crystal  space group  system  functional  remark  result
Li3CrH6  C2/m  -  PET-OMat-S (machine-learned potential)  -  Voigt–Reuss–Hill shear modulus 23.45 GPa; aggregate Young's modulus Y (VRH) 59.60 GPa; Poisson's ratio (Voigt–Reuss–Hill average) 0.271; vL (polycrystal) 6.893 km/s; transverse elastic wave velocity in the polycrystal 3.865 km/s; θD from the mean sound velocity 631.4 K
BaCuSi  P6₃/mmc  -  MACE-MPA-0 (machine-learned potential)  -  Voigt–Reuss–Hill shear modulus 22.57 GPa; aggregate Young's modulus Y (VRH) 57.39 GPa; single-crystal elastic constant C11 76.90 GPa; single-crystal elastic constant C12 34.89 GPa; single-crystal elastic constant C13 20.83 GPa; single-crystal elastic constant C33 71.55 GPa
V₁₀Fe  C2/m  -  MACE-MPA-0 (machine-learned potential)  -  Voigt–Reuss–Hill shear modulus 54.57 GPa; aggregate Young's modulus Y (VRH) 150.6 GPa; Poisson's ratio (Voigt–Reuss–Hill average) 0.380; vL (polycrystal) 6.545 km/s; transverse elastic wave velocity in the polycrystal 2.885 km/s; θD from the mean sound velocity 412.2 K
BaYBi  I4/mmm  -  PET-MAD-S 1.6 (machine-learned potential)  -  Voigt–Reuss–Hill shear modulus 17.14 GPa; aggregate Young's modulus Y (VRH) 44.08 GPa; single-crystal elastic constant C11 52.57 GPa; single-crystal elastic constant C12 27.99 GPa; single-crystal elastic constant C13 20.63 GPa; single-crystal elastic constant C33 65.82 GPa
AuRhO₂  P6₃/mmc  -  r²SCAN  -  Voigt–Reuss–Hill shear modulus 50.48 GPa; aggregate Young's modulus Y (VRH) 139.1 GPa; single-crystal elastic constant C11 250.0 GPa; single-crystal elastic constant C12 120.3 GPa; single-crystal elastic constant C13 157.1 GPa
Ag₁₂In₃Sn  Im3̄m  -  PET-OMAD-S (machine-learned potential)  -  Voigt–Reuss–Hill shear modulus 19.37 GPa; aggregate Young's modulus Y (VRH) 54.55 GPa; single-crystal elastic constant C11 111.6 GPa; single-crystal elastic constant C12 91.96 GPa; single-crystal elastic constant C44 30.46 GPa; Poisson's ratio (Voigt–Reuss–Hill average) 0.408
Na₂SrCdSb₂  P4̄m2  -  PBEsol  -  Voigt–Reuss–Hill shear modulus 10.41 GPa; aggregate Young's modulus Y (VRH) 27.21 GPa; single-crystal elastic constant C11 44.80 GPa; single-crystal elastic constant C12 11.07 GPa; single-crystal elastic constant C13 13.55 GPa
CoCu₅Ni₂  I4/mmm  -  SevenNet-l3i5 (machine-learned potential)  -  Voigt–Reuss–Hill shear modulus 55.02 GPa; aggregate Young's modulus Y (VRH) 148.3 GPa; single-crystal elastic constant C11 202.3 GPa; single-crystal elastic constant C12 144.1 GPa; single-crystal elastic constant C13 144.4 GPa; single-crystal elastic constant C33 189.2 GPa
NaYSSe  R3m  -  SevenNet-l3i5 (machine-learned potential)  -  Voigt–Reuss–Hill shear modulus 22.28 GPa; aggregate Young's modulus Y (VRH) 56.50 GPa; single-crystal elastic constant C11 85.96 GPa; single-crystal elastic constant C12 27.71 GPa; single-crystal elastic constant C13 22.18 GPa; single-crystal elastic constant C33 57.50 GPa
CrHgO₂  R3̄m  -  PET-OMat-S (machine-learned potential)  -  Voigt–Reuss–Hill shear modulus 26.90 GPa; aggregate Young's modulus Y (VRH) 74.66 GPa; single-crystal elastic constant C11 197.0 GPa; single-crystal elastic constant C12 63.52 GPa; single-crystal elastic constant C13 68.01 GPa; single-crystal elastic constant C33 205.4 GPa
Zr₄Mo₃  C2/m  -  EAM (force field)  -  Voigt–Reuss–Hill shear modulus 34.91 GPa; aggregate Young's modulus Y (VRH) 97.47 GPa; Poisson's ratio (Voigt–Reuss–Hill average) 0.396; vL (polycrystal) 5.005 km/s; transverse elastic wave velocity in the polycrystal 2.076 km/s; θD from the mean sound velocity 261.5 K
PbIn₂SnO₆  R3̄  -  r²SCAN  -  Voigt–Reuss–Hill shear modulus 47.13 GPa; aggregate Young's modulus Y (VRH) 122.1 GPa; single-crystal elastic constant C11 231.4 GPa; single-crystal elastic constant C12 88.47 GPa; single-crystal elastic constant C13 47.61 GPa
Co₃Pd₈  C2/m  -  SevenNet-l3i5 (machine-learned potential)  -  Voigt–Reuss–Hill shear modulus 62.95 GPa; aggregate Young's modulus Y (VRH) 168.8 GPa; Poisson's ratio (Voigt–Reuss–Hill average) 0.341; vL (polycrystal) 4.901 km/s; transverse elastic wave velocity in the polycrystal 2.409 km/s; θD from the mean sound velocity 331.7 K
Cu₂N₂C₂SO  Pm  -  rev-vdW-DF2  -  Voigt–Reuss–Hill shear modulus 5.09 GPa; aggregate Young's modulus Y (VRH) 13.61 GPa; Poisson's ratio (Voigt–Reuss–Hill average) 0.336; vL (polycrystal) 2.617 km/s; transverse elastic wave velocity in the polycrystal 1.300 km/s
Ni₈CuAg  P4/m  -  MACE-MPA-0 (machine-learned potential)  -  Voigt–Reuss–Hill shear modulus 70.75 GPa; aggregate Young's modulus Y (VRH) 186.9 GPa; single-crystal elastic constant C11 248.5 GPa; single-crystal elastic constant C12 119.3 GPa; single-crystal elastic constant C13 151.2 GPa; single-crystal elastic constant C33 221.5 GPa
Fe₂Co₂In  R3̄m  -  PBEsol  -  Voigt–Reuss–Hill shear modulus 65.37 GPa; aggregate Young's modulus Y (VRH) 174.5 GPa; single-crystal elastic constant C11 311.6 GPa; single-crystal elastic constant C12 122.5 GPa; single-crystal elastic constant C13 112.1 GPa; single-crystal elastic constant C33 271.6 GPa
Pb₂BiNbO₆  C2/m  -  MACE-MPA-0 (machine-learned potential)  -  Voigt–Reuss–Hill shear modulus 36.76 GPa; aggregate Young's modulus Y (VRH) 99.72 GPa; Poisson's ratio (Voigt–Reuss–Hill average) 0.356; vL (polycrystal) 4.360 km/s; transverse elastic wave velocity in the polycrystal 2.059 km/s; θD from the mean sound velocity 276.3 K
scheelite-type barium tungstate  I4₁/a  input structure in space group C2/c  PET-OMAD-S (machine-learned potential)  doubtful: a label or description may not fit the structure that was computed  Voigt–Reuss–Hill shear modulus 24.54 GPa; aggregate Young's modulus Y (VRH) 64.86 GPa; single-crystal elastic constant C11 94.18 GPa; single-crystal elastic constant C12 56.53 GPa; single-crystal elastic constant C13 41.80 GPa; single-crystal elastic constant C33 81.22 GPa
Cu₂In₃Bi  Fmm2  -  PET-OMat-S (machine-learned potential)  -  Voigt–Reuss–Hill shear modulus 12.83 GPa; aggregate Young's modulus Y (VRH) 35.54 GPa; Poisson's ratio (Voigt–Reuss–Hill average) 0.386; vL (polycrystal) 2.808 km/s; transverse elastic wave velocity in the polycrystal 1.212 km/s; θD from the mean sound velocity 146.4 K
KNaPH  P3m1  -  PET-OMat-S (machine-learned potential)  -  Voigt–Reuss–Hill shear modulus 7.62 GPa; aggregate Young's modulus Y (VRH) 19.70 GPa; single-crystal elastic constant C11 39.55 GPa; single-crystal elastic constant C12 17.44 GPa; single-crystal elastic constant C13 4.65 GPa; single-crystal elastic constant C33 21.65 GPa
W₅VN₆  P3m1  -  MACE-MPA-0 (machine-learned potential)  doubtful: the cell is unstable against strain in DFT  Voigt–Reuss–Hill shear modulus 54.86 GPa; aggregate Young's modulus Y (VRH) 150.6 GPa; single-crystal elastic constant C11 330.8 GPa; single-crystal elastic constant C12 212.7 GPa; single-crystal elastic constant C13 140.4 GPa; single-crystal elastic constant C33 211.9 GPa
MgScCuZn  P-43m  -  PET-MAD-S 1.6 (machine-learned potential)  -  Voigt–Reuss–Hill shear modulus 37.46 GPa; aggregate Young's modulus Y (VRH) 94.32 GPa; largest normal-mode wavenumber at the simulation cell's Brillouin-zone center 264.8 cm⁻¹; total energy with respect to the F4̄3m-ordered phase 35.50 meV/atom; Poisson's ratio (Voigt–Reuss–Hill average) 0.259; vL (polycrystal) 4.884 km/s
C₄H₇N₃S₂  P2₁/c  -  SevenNet-0+D3(BJ) (machine-learned potential)  doubtful: it relaxed to a cell whose proportions differ from the given one's by over 8%  Voigt–Reuss–Hill shear modulus 4.83 GPa; aggregate Young's modulus Y (VRH) 12.86 GPa; Poisson's ratio (Voigt–Reuss–Hill average) 0.330
ZrSc₅AlAs₂  Amm2  -  PET-MAD-S 1.6 (machine-learned potential)  -  Voigt–Reuss–Hill shear modulus 39.91 GPa; aggregate Young's modulus Y (VRH) 102.2 GPa; Poisson's ratio (Voigt–Reuss–Hill average) 0.280; vL (polycrystal) 5.439 km/s; transverse elastic wave velocity in the polycrystal 3.005 km/s; θD from the mean sound velocity 363.8 K
calcium thiogallate  I422  -  MACE-MPA-0 (machine-learned potential)  -  Voigt–Reuss–Hill shear modulus 20.46 GPa; aggregate Young's modulus Y (VRH) 52.50 GPa; single-crystal elastic constant C11 50.21 GPa; single-crystal elastic constant C12 36.93 GPa; single-crystal elastic constant C13 18.43 GPa; single-crystal elastic constant C33 127.6 GPa
Cr₉Ir  C2/m  -  PET-OMat-S (machine-learned potential)  -  Voigt–Reuss–Hill shear modulus 105.2 GPa; aggregate Young's modulus Y (VRH) 270.3 GPa; Poisson's ratio (Voigt–Reuss–Hill average) 0.285; vL (polycrystal) 6.171 km/s; transverse elastic wave velocity in the polycrystal 3.384 km/s; θD from the mean sound velocity 491.5 K
Nb10Sn7  P-31m  on the lattice of Nb10Pb7  PET-OMat-S (machine-learned potential)  -  Voigt–Reuss–Hill shear modulus 36.58 GPa; aggregate Young's modulus Y (VRH) 94.64 GPa; single-crystal elastic constant C11 152.8 GPa; single-crystal elastic constant C12 76.05 GPa; single-crystal elastic constant C13 54.35 GPa; single-crystal elastic constant C33 74.81 GPa
V₃IrNi₃Si₅  R3m  -  MACE-MPA-0 (machine-learned potential)  -  Voigt–Reuss–Hill shear modulus 35.35 GPa; aggregate Young's modulus Y (VRH) 97.46 GPa; single-crystal elastic constant C11 170.0 GPa; single-crystal elastic constant C12 100.3 GPa; single-crystal elastic constant C13 120.2 GPa; single-crystal elastic constant C33 189.8 GPa
Sr₅PbTe₆  P3̄1m  -  PBEsol  -  Voigt–Reuss–Hill shear modulus 19.88 GPa; aggregate Young's modulus Y (VRH) 50.47 GPa; single-crystal elastic constant C11 54.72 GPa; single-crystal elastic constant C12 27.00 GPa; single-crystal elastic constant C13 23.63 GPa
ordered Cd₀.₆Zn₀.₄Se₀.₈Te₀.₂  Imm2  -  SevenNet-l3i5+D3(BJ) (machine-learned potential)  -  Voigt–Reuss–Hill shear modulus 14.90 GPa; aggregate Young's modulus Y (VRH) 40.79 GPa; Poisson's ratio (Voigt–Reuss–Hill average) 0.369; vL (polycrystal) 3.585 km/s; transverse elastic wave velocity in the polycrystal 1.633 km/s; θD from the mean sound velocity 182.5 K
RbOsF₆  R3̄m  -  r²SCAN  -  Voigt–Reuss–Hill shear modulus 9.02 GPa; aggregate Young's modulus Y (VRH) 23.73 GPa; single-crystal elastic constant C11 43.70 GPa; single-crystal elastic constant C12 17.43 GPa; single-crystal elastic constant C13 7.50 GPa; single-crystal elastic constant C33 41.85 GPa
PbHSeBr  P6₃mc  -  PBEsol  -  Voigt–Reuss–Hill shear modulus 3.90 GPa; aggregate Young's modulus Y (VRH) 10.83 GPa; single-crystal elastic constant C11 28.45 GPa; single-crystal elastic constant C12 25.91 GPa; single-crystal elastic constant C13 6.17 GPa